{"compound": "a-InGaZnO4", "system": "O atom (bonded to 1 In, 1 Ga and 1 Zn at 1.85 to 2.11 Å), pristine, quenched model 7", "method": "LAK on r²SCAN geometries", "remark": "such values missed their lab check; a learned potential made the glass", "quadrupole coupling C_Q of ¹⁷O [MHz]": 5.36}